[PBE+D3(BJ)] BiSb3Se3Te3, isolated sheet, uniaxially strained in-plane by +3%, normal to a shortest lattice vector: energy relative to the unstrained cell = 4.869 meV/atom, uniaxial stress, positive in tension = 1.681 N/m
[PET-OMat-S (machine-learned potential)] tetragonal In2GaP3 (space group I-4m2, #119): volume = 24.5 Å³ per atom
[AM05] rhombohedral Li2FeCoO4 (space group R-3m, #166) (remark: doubtful: the cells may be in different spin or electronic states, so their differences needn't come from the stated change): largest spin moment on one atom = 0.938 μB
[PBEsol] monoclinic Co2GeS2Se (space group P21, #4), -2.4% equibiaxial strain in (010): lattice constant a = 5.389 Å, lattice constant b = 5.570 Å, lattice constant c = 5.397 Å, density = 6.841 g/cm³, mean distance to the nearest neighbour = 2.209 Å, shortest distance from Se to its first shell of neighbours = 2.272 Å
[LDA] monoclinic ordered MoS0.75Se0.75Te0.5 (space group Pm, #6): volume = 19.7 Å³ per atom
[PBE+D3(BJ)] fluorite-type strontium fluoride, +2.4% equibiaxial strain in (110): energy relative to the unstrained cell = 6.781 meV/atom, mean in-plane stress, positive in tension = 2.619 GPa
[PBEsol] monoclinic RuSTe (space group Cm, #8), +1% equibiaxial strain in (001): volume = 19.9 Å³ per atom
[PBE+D3(BJ)] hexagonal ordered In0.5Ga0.5S (space group P-6m2, #187), ε_[0001] = -1.5%, uniaxial: energy relative to the unstrained cell = 0.822 meV/atom, uniaxial stress, positive in tension = -0.660 GPa
[PBEsol] rhombohedral ordered Mg0.5Zn0.5O (space group R-3m, #166), ε_[1-100] = -1%, uniaxial: lattice constant c = 14.65 Å, density = 5.319 g/cm³, mean distance to the nearest neighbour = 2.096 Å, shortest distance from O to its first shell of neighbours = 2.088 Å, longest distance from O to its first shell of neighbours = 2.147 Å, mean transverse strain = 0.276 %
[PBE0@PBE] cubic Sr2ZnMoO6, +0.75% equibiaxial strain in (110): computed smallest direct gap = 4.860 eV
[r2SCAN] monoclinic Pb6SiC5 (space group Cm, #8): energy of formation = 1.08 eV per atom
[HSE06] BiSbSe3, isolated sheet, ε_biax = -2% in plane (remark: doubtful: the step to a band edge, which was taken from another method's bands, may not hold here): ionization potential = 5.62 eV
[PBE] trigonal V2NbC3 (space group P-3m1, #164): density of states at the Fermi level = 0.507 states/eV per atom
[PBE] PbHfO2S (space group P4/mmm): mean electron mass = 0.18 electron masses
[optB88-vdW] monoclinic ordered Mg0.25Cd0.25Zn0.5O (space group Pm, #6): mean electron mass = 0.18 electron masses
[r2SCAN] V2S3Se, sheet (remark: doubtful): ionization potential = 5.94 eV